r2SCAN+rVV10 gives diarsenic triselenide (R-3m) an E<sub>exfol</sub> of 20.9 meV/Å², an E<sub>exfoliation</sub> of 51 meV/atom, an ionization potential of the 2D sheet of 5.48 eV and an E<sub>vac</sub> − E<sub>CBM</sub> (monolayer) of 4.57 eV.